DFT results

Q: What does r2SCAN on HSE06 geometries give for a B–Zr defect pair ($\mathrm{B_{Al}}$–$\mathrm{Zr_{Al}}$) in w-AlN (charge 0, spin 1/2, about C1 symmetry, nucleus: N with 3 Al at 1.86 to 1.87 Å and 1 Zr at 2.11 Å, 2.11 Å from the atom with the most spin)?
A: The quadrupole coupling eQVzz/h of ¹⁴N is -0.64 MHz and the net spin on the atom (in its Voronoi cell) is 0.041 electrons.